Simulation summary

Formula, System, Method, Remark, "Change in n-type Schottky barrier height, ΔSBH_n (positive with rising EWF) [eV]"
Si on Hf's site in a stack of amorphous HfO2 between TaN(001) electrodes with 4.8 more O per nm², "3.0 Å from the electrode's outer plane at interface 1, at a site bonded to 1 N + 6 O, 8.0×10¹³ per cm²", DFT (r2SCAN), one site in one model; includes a wider rearrangement of the stack; another form of the defect shifts it differently; only its sign was checked against measurements, -0.11
interstitial O in a stack of monoclinic HfO2(001) between TiN(111) electrodes, "1.3 Å from the electrode's outer plane at interface 2, 6.3×10¹³ per cm²", hybrid DFT (HSE06), one site in one model; only its sign was checked against measurements, -0.02
N substituting for O in a stack of orthorhombic Hf0.5Zr0.5O2 sandwiched between TiN(111) electrodes, "distance to the outermost electrode plane 1.4 Å, interface 2, neighbours: 2 Hf, 3 Ti, sheet density 6.3×10¹³ cm⁻²", LAK, one site in one model; the oxide holds a little charge at the Fermi level; only its sign was checked against measurements, 0.04
Si on Al's site in a stack of amorphous Al2O3 between Mo(110) electrodes, "in the a-Al2O3 dielectric, 3.1 Å from the terminating plane of the electrode at interface 1, first shell of 4 O, density per area 8.9×10¹³ cm⁻²", LAK, one site in one model; only its sign was checked against measurements, -0.32